GaIn6As3Sb4 [Cm] by SOGGA -> lowest optical phonon at the zone centre (negative if imaginary) 30.19 cm⁻¹